{"compound": "CuPd4In", "space_group": "Cmmm", "method": "DFT-PBEsol", "remark": "without LO-TO splitting", "top zone-centre optical mode [cm^-1]": 216}
{"compound": "ScCrMo4 intermetallic", "space_group": "C2/m", "method": "PET-OMat-S (machine-learned potential)", "VRH shear modulus G [GPa]": 62.69, "Hill-averaged Young's modulus [GPa]": 168.8, "Poisson's ratio (Voigt–Reuss–Hill average)": 0.346, "speed of sound (longitudinal, polycrystalline) [km s⁻¹]": 5.617, "vt (polycrystal) [km s⁻¹]": 2.723, "θD from the mean sound velocity [K]": 363.5}
{"compound": "AuZn2Ga intermetallic", "space_group": "P4/mmm", "method": "PET-OMAD-S (machine-learned potential)", "remark": "without LO-TO splitting", "top zone-centre optical mode [cm^-1]": 213}
{"compound": "MgCd4Zn3Te8", "space_group": "P3m1", "method": "MS-B86bl", "conduction-band effective mass [m_e]": 0.09}
{"compound": "Cu2MnGa", "space_group": "Fm-3m", "method": "DFT-r2SCAN", "atomic volume [Å3/atom]": 13}
{"compound": "Hf2Rh2Zn intermetallic", "space_group": "Immm", "method": "DFT-r2SCAN", "enthalpy of formation [eV/atom]": -0.7}
{"compound": "Hf8Mo intermetallic", "space_group": "I4/mmm", "method": "vdW-DF-C09", "DOS within ~0.2 eV of EF [states/eV per atom]": 1.482}
{"compound": "CoPd4In5 intermetallic", "space_group": "P4/mmm", "method": "PBEsol+DMFT", "max. long-lived d moment (PM state) [μ_B]": 0.421, "largest instantaneous d-shell moment m_inst [μ_B]": 1.375, "quasiparticle mass enhancement 1/Z": 1.416}
{"compound": "ordered Ba0.5Sr0.5In2O4", "space_group": "Pm", "system": "pressure: 4 GPa", "method": "DFT-PBEsol", "reciprocal of the direction-averaged inverse hole effective mass [m_e]": 1.407}
{"compound": "NpAu2Ge2 (neptunium gold germanide)", "space_group": "I4/mmm", "system": "uniaxial strain ε = +0.75% along [100]", "method": "DFT-r2SCAN", "remark": "not the ground state; doubtful: the cells may be in different spin or electronic states, so their differences needn't come from the stated change", "atomic volume [Å3/atom]": 20}
{"compound": "Co6Cu3AlIn2 intermetallic", "space_group": "C2/m", "method": "PET-OMat-S (machine-learned potential)", "K0 [GPa]": 136}
{"compound": "Ga5H9 (gallium hydride)", "space_group": "I4mm", "system": "pressure: 1 GPa", "method": "HSE06+D3", "atomic volume [Å3/atom]": 15}